Computed values

r²SCAN predicts that Al6PAs5 (space group P-4m2) has an a-axis lattice constant of 3.993 angstrom and a unit-cell edge length c of 16.92 angstrom.
r²SCAN gives a Mn-for-Fe substitution (MnFe) (site 2 of 2) in LiFeO3 (space group P1) (1/6 substitution) (remark: not the ground state) an a-axis lattice constant of 4.766 angstrom, a lattice constant b of 4.825 angstrom, a unit-cell edge length c of 5.125 angstrom, a mean dopant–neighbour distance over the 6 closest atoms of 1.853 angstrom and a relative change in volume per atom of 0.946 %.
r²SCAN predicts that a Pd-for-Si substitution (PdSi) in Ta2Si (space group I4/mcm) (1/8 substitution) has an a-axis lattice constant of 6.210 angstrom, a unit-cell edge length c of 5.039 angstrom, a mean dopant–neighbour distance over the 10 closest atoms of 2.644 angstrom and a relative change in volume per atom of 1.154 %.
r²SCAN gives a Sb-for-P substitution (SbP) in BaMnP2Se8 (space group P-3) (1/6 substitution) an a-axis lattice constant of 6.288 angstrom, a unit-cell edge length c of 9.071 angstrom, a mean dopant–neighbour distance over the 4 closest atoms of 2.507 angstrom and a relative change in volume per atom of 2.163 %.
r²SCAN gives Sn substituting for Ge (site 6 of 7) in Ge7S2Se2Te3 (space group Cm) (1 in 28) an a-axis lattice constant of 7.732 angstrom, a lattice constant b of 4.018 angstrom, a unit-cell edge length c of 23.02 angstrom, a mean dopant–neighbour distance over the 6 closest atoms of 3.082 angstrom and a relative change in volume per atom of 0.729 %.
r²SCAN predicts that BaIn2O4 (space group I41/amd) has an a-axis lattice constant of 6.834 angstrom and a unit-cell edge length c of 9.670 angstrom.
PBEsol gives FePd8 (space group I4/mmm) an a-axis lattice constant of 8.187 angstrom and a unit-cell edge length c of 3.840 angstrom.
PBEsol predicts that a slab model of the (11-20) surface of Y2PtAs2 (with a thickness of about 8 Å, orientation given in the ordered crystal's own axes) has an a-axis lattice constant of 7.350 angstrom, a lattice constant b of 13.67 angstrom, an avg. NN distance r_NN of 2.679 angstrom and an out-of-plane distance between the outermost atoms of 6.844 angstrom.
r²SCAN predicts that an In-for-Bi substitution (InBi) in Ni5GaBi (space group P4/mmm) (1/4 substitution) has an a-axis lattice constant of 3.570 angstrom, a unit-cell edge length c of 7.321 angstrom, a mean dopant–neighbour distance over the 8 closest atoms of 2.634 angstrom and a relative change in volume per atom of -0.767 %.
r²SCAN gives Ag substituting for Zn in CaCu2Zn2 (space group I4/mmm) (1 in 10) an a-axis lattice constant of 4.049 angstrom, a unit-cell edge length c of 10.61 angstrom, a mean dopant–neighbour distance over the 4 closest atoms of 2.588 angstrom and a relative change in volume per atom of 0.834 %.
PBEsol predicts that a slab model of the (110) surface of Mg3Ir2Ag (with a thickness of about 11 Å, orientation given in the ordered crystal's own axes) has an a-axis lattice constant of 4.489 angstrom, a lattice constant b of 9.237 angstrom, an avg. NN distance r_NN of 2.668 angstrom and an out-of-plane distance between the outermost atoms of 9.261 angstrom.
r²SCAN gives La2ZnCrO6 (space group R-3) an a-axis lattice constant of 5.568 angstrom and a unit-cell edge length c of 13.28 angstrom.
r²SCAN predicts that SrZnSbF (space group P4/nmm) has an a-axis lattice constant of 4.298 angstrom and a unit-cell edge length c of 9.459 angstrom.
r²SCAN gives Sc2RuZn2 (space group I4/mmm) an a-axis lattice constant of 3.235 angstrom and a unit-cell edge length c of 16.18 angstrom.
r²SCAN predicts that Y3Si (space group Pnma) has an a-axis lattice constant of 7.721 angstrom, a lattice constant b of 9.198 angstrom, a unit-cell edge length c of 6.319 angstrom, a density of 4.364 g/cc, an avg. NN distance r_NN of 2.943 angstrom and a shortest interatomic distance of 2.926 angstrom.
r²SCAN+rVV10 predicts that TiCr3Te8 (space group R-3m) has an a-axis lattice constant of 7.529 angstrom, a unit-cell edge length c of 19.87 angstrom, a density of 6.256 g/cc, an avg. NN distance r_NN of 2.714 angstrom and an average interlayer distance d of 6.622 angstrom.
r²SCAN gives an Al-for-Ga substitution (AlGa) (next to 2 As and 2 P) in InGa3PAs3 (space group Amm2) (1/12 substitution) an a-axis lattice constant of 4.044 angstrom, a lattice constant b of 8.106 angstrom, a unit-cell edge length c of 11.47 angstrom, a mean dopant–neighbour distance over the 4 closest atoms of 2.465 angstrom and a relative change in volume per atom of 0.013 %.
r²SCAN predicts that a nanosheet of GeSSe has an a-axis lattice constant of 3.527 angstrom, a lattice constant b of 3.635 angstrom and an out-of-plane distance between the outermost atoms of 2.915 angstrom.
r²SCAN+D3(BJ) gives As10Te3 (space group R-3m) an a-axis lattice constant of 3.857 angstrom and a unit-cell edge length c of 72.08 angstrom.
PBEsol gives a Sn-for-Al substitution (SnAl) in TbAl2 (space group Fd-3m) (1/16 substitution) an a-axis lattice constant of 7.816 angstrom, a mean dopant–neighbour distance over the 6 closest atoms of 2.848 angstrom and a relative change in volume per atom of 1.587 %.
HSE06 predicts that Cl substituting for O (next to 3 Lu) in La2LuScO6 (space group P-6m2) (1 in 24) has an a-axis lattice constant of 3.852 angstrom, a unit-cell edge length c of 12.39 angstrom, a mean dopant–neighbour distance over the 3 closest atoms of 2.565 angstrom and a relative change in volume per atom of 2.205 %.
r²SCAN predicts that a Zn-for-Al substitution (ZnAl) (next to 4 Al, 2 Ir and 6 Pt) in IrPt2Al3 (space group Fmmm) (1/12 substitution) has an a-axis lattice constant of 5.699 angstrom, a lattice constant b of 5.699 angstrom, a unit-cell edge length c of 20.85 angstrom, a mean dopant–neighbour distance over the 12 closest atoms of 2.747 angstrom and a relative change in volume per atom of -0.423 %.
r²SCAN predicts that a Ge-for-Co substitution (GeCo) in Co2AlSi2 (space group P-3m1) (1/12 substitution) has an a-axis lattice constant of 3.956 angstrom, a unit-cell edge length c of 4.579 angstrom, a mean dopant–neighbour distance over the 11 closest atoms of 2.596 angstrom and a relative change in volume per atom of 3.155 %.
r²SCAN predicts that a Rh-for-Co substitution (RhCo) in Zr2CoNiSb2 (space group Fdd2) (1/4 substitution) has an a-axis lattice constant of 8.659 angstrom, a lattice constant b of 8.657 angstrom, a unit-cell edge length c of 12.24 angstrom, a mean dopant–neighbour distance over the 8 closest atoms of 2.701 angstrom and a relative change in volume per atom of 1.593 %.
r²SCAN gives a S-for-O substitution (S_{O}) (2-fold site) in Sc2V2O7 (space group C2/m) (x_S = 3.57%) an a-axis lattice constant of 6.431 angstrom, a lattice constant b of 8.887 angstrom, a unit-cell edge length c of 5.093 angstrom, a mean dopant–neighbour distance over the 2 closest atoms of 2.335 angstrom and a relative change in volume per atom of 2.037 %.
In the lab, Ti2Rh (I4/mmm) shows a = 3.078, c = 9.882 Å (MoSi2 type). r²SCAN gives Ti2Rh (space group I4/mmm) an a-axis lattice constant of 3.050 angstrom and a unit-cell edge length c of 9.806 angstrom.
r²SCAN+D3(BJ) gives HfTaSe3Te (space group P3m1) an a-axis lattice constant of 3.668 angstrom and a unit-cell edge length c of 12.78 angstrom.
r²SCAN predicts that a Sn-for-vanadium substitution (Sn_{V}) in VWTaC3 (space group P3m1) (1/4 substitution) has an a-axis lattice constant of 3.111 angstrom, a unit-cell edge length c of 7.564 angstrom, a mean dopant–neighbour distance over the 6 closest atoms of 2.219 angstrom and a relative change in volume per atom of 3.860 %.
r²SCAN predicts that Si substituting for Te in Cu2CdGeTe4 (space group I-42m) (1 in 16) has an a-axis lattice constant of 6.139 angstrom, a unit-cell edge length c of 11.95 angstrom, a mean dopant–neighbour distance over the 4 closest atoms of 2.411 angstrom and a relative change in volume per atom of -1.933 %.
r²SCAN predicts that Sc2RhGa8 (space group Cmmm) has an a-axis lattice constant of 5.841 angstrom, a lattice constant b of 5.888 angstrom and a unit-cell edge length c of 10.76 angstrom.
r²SCAN+D3(BJ) predicts that HfZrSe2Te2 (space group P-3m1) has an a-axis lattice constant of 3.874 angstrom and a unit-cell edge length c of 26.03 angstrom.
r²SCAN predicts that Al6NP4As (space group Pm) has an a-axis lattice constant of 6.511 angstrom, a lattice constant b of 3.771 angstrom and a unit-cell edge length c of 9.230 angstrom.